Within MACE-MPA-0 (machine-learned potential), Sc₂PbTiO₆ [Pmn2₁, orthorhombic] is found to have a lowest optical phonon at the zone centre (negative if imaginary) of 65.84 cm⁻¹. lithium oxide (Li₂O) [Pn3̄m, cubic] was studied in DFT (PBEsol), where its lowest optical phonon at the zone centre (negative if imaginary) equals -75.65 cm⁻¹. TaWAs2 [Pmm2] (-3.6% biaxial strain in the (100) plane) was studied in r2SCAN meta-GGA, where its lowest optical phonon at the zone centre (negative if imaginary) equals 74.23 cm⁻¹. Ga₃PAsSb [P3m1, trigonal] (in the unit cell of In₃PAsSb) was studied in DFT (PBEsol), where its lowest optical phonon at the zone centre (negative if imaginary) equals 51.67 cm⁻¹. Within DFT (PBEsol), ordered Hf₀.₅Zr₀.₅O₂ [Cmmm, orthorhombic] (-1.6% [001] uniaxial strain) is found to have a lowest optical phonon at the zone centre (negative if imaginary) of 112.2 cm⁻¹, a mean electronic relative permittivity of 4.913 and a long-wavelength refractive index (mean over directions) of 2.216. Fe₂RhPt₃Ni₂ [Cmmm, orthorhombic] was studied in SevenNet-0 (machine-learned potential), where its lowest optical phonon at the zone centre (negative if imaginary) equals 56.30 cm⁻¹. ScPb₂TaO₆ [Pmm2, orthorhombic] (-1% equibiaxial strain in (001)) was studied in DFT (PBEsol), where its lowest optical phonon at the zone centre (negative if imaginary) equals -58.74 cm⁻¹, its mean electronic relative permittivity equals 6.376 and its long-wavelength refractive index (mean over directions) equals 2.525. As measured, unstrained ScPb2TaO6 (perovskite) has a refractive index of 2.443 (single crystal, at 700 nm, prism critical angle). Within MS2, antifluorite Mg2Sn [Fm-3m] is found to have a lowest optical phonon at the zone centre (negative if imaginary) of 191.4 cm⁻¹. ordered Al₀.₇₅In₀.₂₅ [Pm3̄m, cubic] (-1.5% equibiaxial strain in (111)) was studied in MACE-MPA-0 (machine-learned potential), where its lowest optical phonon at the zone centre (negative if imaginary) equals 99.75 cm⁻¹. RuFeSe₄ [P2/m, monoclinic] was studied in WC, where its lowest optical phonon at the zone centre (negative if imaginary) equals 133.2 cm⁻¹. Within BLYP, rock salt scandium monosulfide [Fm3̄m, cubic] (-0.75% equibiaxial strain in (110)) is found to have a lowest optical phonon at the zone centre (negative if imaginary) of 267.9 cm⁻¹. Within PET-OMat-S+D3(BJ) (machine-learned potential), ordered AlAs₀.₂₅Sb₀.₇₅ [R3m, rhombohedral] is found to have a lowest optical phonon at the zone centre (negative if imaginary) of 39.58 cm⁻¹. tetragonal bismuth oxychloride was studied in PBE+D3(BJ), where its lowest optical phonon at the zone centre (negative if imaginary) equals 69.65 cm⁻¹. Within MACE-MPA-0 (machine-learned potential), ordered Ge₀.₂₅Si₀.₇₅ [R3m, rhombohedral] (-2.4% equibiaxial strain in (0001)) is found to have a lowest optical phonon at the zone centre (negative if imaginary) of 101.1 cm⁻¹. Within DFT (PBEsol), ordered Mg₀.₅Zn₀.₅Al₂Se₄ [F4̄3m, cubic] is found to have a lowest optical phonon at the zone centre (negative if imaginary) of 82.36 cm⁻¹, a mean electronic relative permittivity of 7.660, a long-wavelength refractive index (mean over directions) of 2.768 and a birefringence (extraordinary less ordinary index) of 0.000. NbMo [Cmmm] was studied in DFT (PBEsol), where its lowest optical phonon at the zone centre (negative if imaginary) equals 195.1 cm⁻¹. Rb₂TiCl₄Br₂ [Imm2, orthorhombic] was studied in PET-OMAD-S (machine-learned potential), where its lowest optical phonon at the zone centre (negative if imaginary) equals 22.62 cm⁻¹. Within DFT (PBE), ordered Cd₀.₅Zn₀.₅Te [P3m1, trigonal] (+1% equibiaxial strain in (0001)) is found to have a lowest optical phonon at the zone centre (negative if imaginary) of 34.19 cm⁻¹. Within DFT (PBE), Bi₃Sb₅ [R3m, rhombohedral] is found to have a lowest optical phonon at the zone centre (negative if imaginary) of 34.15 cm⁻¹. Within PET-OMat-S (machine-learned potential), In3GaAl2N6 [P3m1] is found to have a lowest optical phonon at the zone centre (negative if imaginary) of 53.93 cm⁻¹. aluminum nitride (AlN) [F4̄3m, cubic] (-1% equibiaxial strain in (111)) was studied in DFT (PBE), where its lowest optical phonon at the zone centre (negative if imaginary) equals 645.5 cm⁻¹, its mean electronic relative permittivity equals 4.604, its long-wavelength refractive index (mean over directions) equals 2.146 and its birefringence (extraordinary less ordinary index) equals 0.011. Experimentally, unstrained AlN (P63mc) has a refractive index of 2.15 (infrared). Experimentally, unstrained AlN (zinc blende, F-43m) has an electronic permittivity of 4.2. ordered Ge₀.₅Si₀.₅O₂ [C2, monoclinic] was studied in DFT (PBEsol), where its lowest optical phonon at the zone centre (negative if imaginary) equals 35.85 cm⁻¹. Within DFT (PBEsol), potassium nitrite (KNO₂) [Cm, monoclinic] is found to have a lowest optical phonon at the zone centre (negative if imaginary) of 97.07 cm⁻¹, a mean electronic relative permittivity of 2.101 and a long-wavelength refractive index (mean over directions) of 1.450. In experiments on KNO2 (R-3m), the refractive index is 1.4 (at 589 nm, along c). Co5Pd [P-3m1] was studied in MACE-MPA-0 (machine-learned potential), where its lowest optical phonon at the zone centre (negative if imaginary) equals 33.22 cm⁻¹.